DFT results

* TlGeAs [#164]: r²SCAN+rVV10 density 7.64 g/cm³, energy above competing phases 59 meV/atom, cohesive energy 3.14 eV/atom, states at Fermi level 0.30 per eV per atom
* InPtDy [#189]: r2SCAN density 12.17 g/cm³, energy above competing phases -69 meV/atom, states at Fermi level 0.80 per eV per atom
* 4Hb-TaS2 [P63/mmc]: optB86b-vdW density 7.14 g/cm³, energy above competing phases -5 meV/atom, states at Fermi level 0.53 per eV per atom [lab value: TaS2 (phase not stated): density 6.86 g/cm³]
* MoBO3 [#176]: r²SCAN+U density 4.39 g/cm³, energy above competing phases 139 meV/atom
* indium monosulfide [#140]: r2SCAN density 4.76 g/cm³, cohesive energy 3.25 eV/atom [lab value: InS (Pnnm): density 5.18 g/cm³]
* VLi4O4F [#9]: r2SCAN density 2.44 g/cm³, energy above competing phases 41 meV/atom, cohesive energy 4.96 eV/atom
* Zn2InPS2 [Cmc21]: r²SCAN+rVV10 density 4.41 g/cm³, energy above competing phases 45 meV/atom, cohesive energy 3.34 eV/atom
* hafnium titanate [#119]: r2SCAN density 6.32 g/cm³, energy above competing phases 46 meV/atom, cohesive energy 7.25 eV/atom [lab value: HfTiO4 (Pbcn): density 7.21 g/cm³]
* ZnMgO2 [#115]: r2SCAN density 4.28 g/cm³, energy above competing phases 69 meV/atom, cohesive energy 4.45 eV/atom
* RuAs3 [#204]: r2SCAN density 7.02 g/cm³, energy above competing phases 111 meV/atom, cohesive energy 3.95 eV/atom, states at Fermi level 0.84 per eV per atom
* MoB4 [P63/mmc]: r2SCAN density 5.62 g/cm³, energy above competing phases 7 meV/atom, cohesive energy 6.34 eV/atom, states at Fermi level 0.11 per eV per atom [lab value: density 6.176 g/cm³]
* Be2PN3 [#36]: r2SCAN density 3.23 g/cm³, energy above competing phases -164 meV/atom, cohesive energy 5.39 eV/atom
* HfTe [#187]: r2SCAN density 10.80 g/cm³, energy above competing phases 42 meV/atom, states at Fermi level 0.09 per eV per atom
* disilicon dinitride oxide [#41]: r2SCAN density 2.91 g/cm³, energy above competing phases 9 meV/atom, cohesive energy 6.17 eV/atom [lab value: Si2ON2 (sinoite, Cmc21): density 2.84 g/cm³]
* BeHgTe2 [#26]: r²SCAN+rVV10 density 6.92 g/cm³, cohesive energy 2.68 eV/atom
* Bi8Te3 [#166]: vdW-DF-cx density 9.06 g/cm³, energy above competing phases 10 meV/atom, states at Fermi level 0.07 per eV per atom